DFT results

| compound | symmetry | system | functional | remark | result |
|---|---|---|---|---|---|
| Ga3SiCN3 | Pm | - | mBEEF | - | volume 11.0 Å³ per atom |
| Pd4Y3LaO10 | Pm | +2.4% equibiaxial strain in (001) | DFT-PBEsol | - | computed band gap 1.10 eV |
| NiCrSe2 | P-31m | lattice parameters set to TiCrSe2 values | DFT-PBEsol | - | net magnetic moment 0.76 μB per atom |
| Sr2CdBiSb | Cmc21 | - | DFT-r2SCAN | without LO-TO splitting | highest zone-center phonon frequency 152 cm⁻¹ |